Computed values

Formula & Case & Functional & Remark & ΔE$_{ads}$ (negative means binding) [eV] \\
\hline
ZrCl$_4$ on a-SiO$_2$ with 2.1 Me3SiO and 2.1 OH per nm² & non-dissociative adsorption, θ = 0.69 nm⁻² & RPBE-D3//r2SCAN+rVV10 & not checked against measurements; distant slab atoms move, so it may depend on the cell's size; one small patch, and a learned potential made the glass; the surface is metastable, as it has a lower form & -0.96 \\